DFT results

amorphous TiO2 with 4.1 OH per nm², MoCl5 adsorbed on a full inhibitor layer of bis(dimethylamino)dimethylsilane (bound by SiMe2(NMe2)2 + H* → SiC4H12N* + C2H7N; 2.0 per nm²), less one molecule per cell,, 1.46 nm² cell by transition-state theory on r2SCAN+rVV10 (remark: not checked against measurements; one patch of a glass that a learned potential made; with estimated vibrations) → activation energy of non-dissociative desorption at 400 °C (Arrhenius) 1.53 eV, base-10 logarithm of the Arrhenius A factor for non-dissociative desorption in s⁻¹ at 400 °C 17.7, lg(k_des/s⁻¹), molecular desorption, T = 250 °C 2.9, lg(k_des/s⁻¹), molecular desorption, T = 400 °C 6.2, lg(k_des/s⁻¹), molecular desorption, T = 550 °C 8.3